First-principles data

* AlH3(N(CH3)3) adsorbed on Al-terminated θ-CuAl2(001) precovered with 1.1 iPr-amd per nm², 1.83 nm² cell, iPr-amd: N,N'-diisopropylacetamidinate: rev-vdW-DF2 shortest Al-Cu distance (adsorbate Al, surface Cu) 2.58 Å, shortest Al_ads–Al_surf distance 2.66 Å, shortest H-Al distance (adsorbate H, surface Al) 1.75 Å, internal Al-N bond length of the adsorbate 2.15 Å, internal C-N bond length of the adsorbate 1.48 Å, maximum Al-H bond length within the adsorbate 1.81 Å